Crystal	Symmetry	System	Method	Remark	Result
gaseous PtMe3	-	name: trimethylplatinum	ωB97X-D3(BJ)	-	net atomic charge of platinum in the Hirshfeld scheme 0.34 e; least positive Hirshfeld (stockholder) charge on one coordinated methyl group -0.15 e; most positive Hirshfeld partial charge among the CH3 ligands -0.05 e; Hirshfeld spin population on the Pt atom 0.54; lowest methyl ligand spin population (Hirshfeld) 0.02; maximum Hirshfeld α − β electron population of any one Me ligand 0.22
gas-phase dissociation SiH3(SiMe3) → SiH2(SiMe3) + H	-	-	CCSD(T)//ωB97X-D3(BJ)	not checked against measurements	bond strength (BDE, 0 K) 3.74 eV
clean (110) facet of W	-	HfCl4 adsorbed on a full inhibitor layer of (dimethylamino)trimethylsilane (bound by SiMe3(NMe2) → SiC5H14N* + ½ H2; 2.0 per nm²), lateral cell area: 1.48 nm²	optB88-vdW//r²SCAN+rVV10	not checked against measurements; it binds more strongly between the inhibitors	ΔE_ads for the molecularly adsorbed state (negative = stable) -0.52 eV
clean Cu(111) single-crystal surface	-	ordered monolayer of the phosphonic acid C12H11O3P (R-PO(OH)2 → RPO3H* + ½ H2, R = biphenyl-4-yl), areal density 5.21 nm⁻², 2-molecule supercell	r²SCAN+rVV10 on rev-vdW-DF2 geometries	this kind of calculation missed its lab check; such changes were mostly too negative	work function change upon coating -1.44 eV
molybdenum disilicide (MoSi2)	I4/mmm	Cu_{Mo}	RPBE + defect scattering theory	not checked against measurements; only the initial slope, as a whole at.% may add far less	isotropic average of the dilute-limit defect resistivity per at.% 111 μΩ cm per at.%
Sr-doped rock-salt MgO (4 Sr replacing Mg in 16 formula units)	-	one special quasirandom structure, stress-free, space group P1	DD-PBE0 on r²SCAN+rVV10 geometries	not checked against measurements	calculated E_gap 5.91 eV
interface between SiO2 and Si(001)	-	Si dangling bond (backed by three Si, a model of the Pb1 centre) with Sb in place of the Si near the interface, depth in Si = 0.7 Å, relative to interface 2	HISS	one site in one model; not checked against measurements	passivation reaction energy (negative if exothermic) exchanging atoms with rhombohedral Sb and Si (Fermi level at mid-gap of Si) -1.11 eV
clean (110) facet of Mo	-	reaction [C5H13O2Si]* + Ru(tmm)(CO)3 → [C5H13O2Si]Ru(tmm)(CO)2* + CO (Ru(tmm)(CO)3 = tricarbonyl(trimethylenemethane)ruthenium) at a full inhibitor layer of trimethoxy(propyl)silane (bound by Si(nPr)(OMe)3 → SiC5H13O2* + CH2O* + ½ H2; 2.0 per nm²), supercell area 1.54 nm², p_gas = 10 Pa	transition-state theory on optB88-vdW//r²SCAN+rVV10	not checked against measurements; from a constrained structure, not a true saddle; the final products' energy is unknown; with estimated vibrations	log10 of the site-normalised net rate (s⁻¹) at 150 °C, parallel reactions not considered -16.2; log10 of the site-normalised net rate (s⁻¹) at 250 °C, parallel reactions not considered -13.7; log10 of the site-normalised net rate (s⁻¹) at 350 °C, parallel reactions not considered -11.9